Computed values

Ag4Hg2Sn2SOTe6 (space group Cm) was studied in DFT (PBEsol), where its average volume per atom equals 29.5 Å³ per atom.

Zr4N2SbS (space group P-6m2) was studied in vdW-DF, where its average volume per atom equals 17.0 Å³ per atom.